Calculated properties

Formula; Symmetry; Case; Theory; Result
TlRb2NaF6; R-3; -1.5% biaxial strain parallel to (0001); r2SCAN; "strain energy 1.550 meV per atom; mean biaxial stress (tension positive) -1.001 GPa"
Ga2Te5; I4/m; +1.2% shear strain between [001] and [110]; PBEsol; "strain energy 0.238 meV per atom; shear stress component 0.210 GPa"
wolframite-type NbScO4; -; +3% biaxial strain parallel to (001); r²SCAN-L; "strain energy 17.11 meV per atom; mean biaxial stress (tension positive) 7.916 GPa"
Mg3BN3; P4/mmm; under +2.4% shear between [110] and [001]; OFR2; "strain energy 0.403 meV per atom; shear stress component 0.568 GPa"
KTe; Pbam; -2.4% equibiaxial strain in (001), other strain components zero; PET-MAD-S 1.6 (machine-learned potential); "strain energy 5.284 meV per atom; mean biaxial stress (tension positive) -1.047 GPa"
Mo3WSe8; P-6m2; -0.75% [11-20] uniaxial strain; r²SCAN+rVV10; "strain energy 0.659 meV per atom; stress along the uniaxial loading direction (positive for tension) -1.375 GPa"
Mo4W3Nb2; P-3m1; +1% equibiaxial strain in (0001), other strain components zero; PET-MAD-S 1.6 (machine-learned potential); "strain energy 4.365 meV per atom; mean biaxial stress (tension positive) 4.240 GPa"
Pb3CdSnS5; R3m; +1% uniaxial strain along [0001], other dimensions held; r2SCAN; "strain energy 0.699 meV per atom; stress along the uniaxial loading direction (positive for tension) 0.904 GPa"